Crystal	Case	Method	Remark	Arrhenius activation energy of desorption of the gaseous product (250 °C) [eV]	Log10 of the rate constant of desorption of the gaseous product in s⁻¹ (250 °C)
amorphous TiO2 with 4.1 OH per 100 Å² of surface	reaction O-H* + Hf(NMe2)4 → O-Hf(NMe2)3* + HNMe2 (Hf(NMe2)4 = tetrakis(dimethylamido)hafnium) at a full inhibitor layer of aniline (bound by aniline + OH* → C6H6N* + H2O; 2.7 per nm²), less one molecule per cell,, cell footprint 1.46 nm², gas pressure set to 10 Pa	transition-state theory on HSE06-D3(BJ)//r2SCAN+rVV10	not checked against measurements; one patch of a glass that a learned potential made; the separated products may be too high; with estimated vibrations	1.00	8.3
amorphous Al2O3 with 7.2 OH per 100 Å² of surface	reaction O-H* + WOCl4 → O-WOCl3* + HCl, cell footprint 1.11 nm², gas pressure set to 10 Pa	transition-state theory on rev-vdW-DF2//r2SCAN+rVV10	not checked against measurements; one patch of a glass that a learned potential made; other bonds change too; the slab has a lower form	0.34	11.0
amorphous SiO2 with 4.1 OH per 100 Å² of surface	reaction O-H* + Ru(EtCp)(dmpd) → O-Ru(EtCp)* + Hdmpd (Ru(EtCp)(dmpd) = (2,4-dimethylpentadienyl)(ethylcyclopentadienyl)ruthenium) at a full inhibitor layer of bis(dimethylamino)dimethylsilane (bound by SiMe2(NMe2)2 + H* → SiC4H12N* + C2H7N; 2.1 per nm²), less one molecule per cell,, cell footprint 1.45 nm², gas pressure set to 10 Pa	transition-state theory on rev-vdW-DF2//r2SCAN+rVV10	not checked against measurements; one patch of a glass that a learned potential made; the reference layer relaxed to a lower form; the slab has a lower form; with estimated vibrations	0.90	11.0
a-Si3N4 slab terminated by NH2 (4.3 nm⁻²) and NH (4.3 nm⁻²)	reaction NH2* + CF3COOH → O2CCF3* + NH3, cell footprint 1.16 nm², gas pressure set to 10 Pa	transition-state theory on HSE06-D3(BJ)//r2SCAN+rVV10	not checked against measurements; its edge-sharing tetrahedra may be unusually reactive; one patch of a glass that a learned potential made; the slab has a lower form	0.40	11.2
amorphous HfO2 with 6.7 OH per 100 Å² of surface	reaction O-H* + Ru(EtCp)2 → O-Ru(EtCp)* + EtCpH (Ru(EtCp)2 = bis(ethylcyclopentadienyl)ruthenium) at a full inhibitor layer of butanethiol (bound by BuSH + OH* → C4H9S* + H2O; 3.3 per nm²), less one molecule per cell,, cell footprint 1.19 nm², gas pressure set to 10 Pa	transition-state theory on rev-vdW-DF2//r2SCAN+rVV10	not checked against measurements; one patch of a glass that a learned potential made; with estimated vibrations	1.54	3.8
Cu2O(100) with 5.6×10¹⁴ cm⁻² bridging OH (copper native oxide model)	reaction Ru(C6H6)(chd) → C12H13Ru* + H* (by C-H scission, and then H2O leaves to the gas, taking the surface's OH with it; Ru(C6H6)(chd) = (benzene)(1,3-cyclohexadiene)ruthenium), cell footprint 1.43 nm², gas pressure set to 10 Pa	transition-state theory on rev-vdW-DF2//r2SCAN+rVV10	not checked against measurements	0.51	10.7
H-terminated Si0.5Ge0.5(100)-(2×1) (one H per dimer atom)	reaction Mo(CO)6 → Mo(CO)5* + CO, cell footprint 1.22 nm², gas pressure set to 10 Pa	transition-state theory on ωB97M-V//r2SCAN+rVV10	not checked against measurements; one random arrangement of the alloy	0.15	12.4